Computed values

formula; theory; remark; result
RhRu on amorphous SiO2; r2SCAN; a learned potential made the glass; "effective work function (EWF) 4.32 eV; vacuum WF of the gate electrode with the dielectric removed 4.64 eV; unrelaxed work of separation 0.575 J m-2"
TaTl on a-HfO₂; r2SCAN; "a learned potential made the glass; this method failed a lab check: effective work function on HfO₂"; effective work function (EWF) 3.98 eV
Au₃Ru on a-HfO₂; r2SCAN; "a learned potential made the glass; this method failed a lab check: effective work function on HfO₂"; effective work function (EWF) 4.79 eV
Re3Hf on amorphous Al2O3; r2SCAN; "a learned potential made the glass; this method failed a lab check: effective work function on HfO₂"; effective work function (EWF) 3.95 eV
MgTa on amorphous HfO2; r2SCAN; "a learned potential made the glass; this method failed a lab check: effective work function on HfO₂"; effective work function (EWF) 3.24 eV
Mo₃Lu on a-HfO₂; r2SCAN; "a learned potential made the glass; this method failed a lab check: effective work function on HfO₂"; effective work function (EWF) 3.50 eV
Hf₃Al on a-ZrO₂; r2SCAN; "a learned potential made the glass; this method failed a lab check: effective work function on HfO₂"; effective work function (EWF) 3.71 eV
Bi₃Au on a-Al₂O₃; r2SCAN; "a learned potential made the glass; this method failed a lab check: effective work function on HfO₂"; effective work function (EWF) 4.44 eV
AlW on a-Al₂O₃; r2SCAN; "a learned potential made the glass; this method failed a lab check: effective work function on HfO₂"; effective work function (EWF) 3.73 eV
Mn on a-HfO₂; r2SCAN; "a learned potential made the glass; this method failed a lab check: effective work function on HfO₂"; effective work function (EWF) 4.04 eV
HfW on amorphous Al2O3; r2SCAN; "a learned potential made the glass; this method failed a lab check: effective work function on HfO₂"; effective work function (EWF) 3.79 eV
CaPb on a-Al₂O₃; r2SCAN; "a learned potential made the glass; this method failed a lab check: effective work function on HfO₂"; effective work function (EWF) 3.36 eV
Cr₃Zr on a-HfO₂; r2SCAN; "a learned potential made the glass; this method failed a lab check: effective work function on HfO₂"; effective work function (EWF) 3.68 eV
AgCd on a-ZrO₂; r2SCAN; "a learned potential made the glass; this method failed a lab check: effective work function on HfO₂"; effective work function (EWF) 3.95 eV
Pb on amorphous ZrO2; r2SCAN; "a learned potential made the glass; this method failed a lab check: effective work function on HfO₂"; effective work function (EWF) 4.13 eV
Co₃Pt on a-SiO₂; r2SCAN; a learned potential made the glass; "effective work function (EWF) 4.50 eV; vacuum WF of the gate electrode with the dielectric removed 4.64 eV; unrelaxed work of separation 0.826 J m-2"
PbTi on a-Al₂O₃; r2SCAN; "a learned potential made the glass; this method failed a lab check: effective work function on HfO₂"; effective work function (EWF) 4.10 eV
MgTi on a-SiO₂; r2SCAN; a learned potential made the glass; "effective work function (EWF) 3.30 eV; vacuum WF of the gate electrode with the dielectric removed 3.32 eV; unrelaxed work of separation 1.57 J m-2"
Bi3Ta on amorphous Al2O3; r2SCAN; "a learned potential made the glass; this method failed a lab check: effective work function on HfO₂"; effective work function (EWF) 4.50 eV
NbPd on a-ZrO₂; r2SCAN; "a learned potential made the glass; this method failed a lab check: effective work function on HfO₂"; effective work function (EWF) 4.07 eV
CuNi on a-SiO₂; r2SCAN; a learned potential made the glass; "effective work function (EWF) 4.18 eV; vacuum WF of the gate electrode with the dielectric removed 4.53 eV; unrelaxed work of separation 0.467 J m-2"
AuZr on amorphous HfO2; r2SCAN; "a learned potential made the glass; this method failed a lab check: effective work function on HfO₂"; effective work function (EWF) 3.62 eV
HfTi on a-ZrO₂; r2SCAN; "a learned potential made the glass; this method failed a lab check: effective work function on HfO₂"; effective work function (EWF) 3.69 eV
Pt₃Ca on a-ZrO₂; r2SCAN; "a learned potential made the glass; this method failed a lab check: effective work function on HfO₂"; effective work function (EWF) 4.13 eV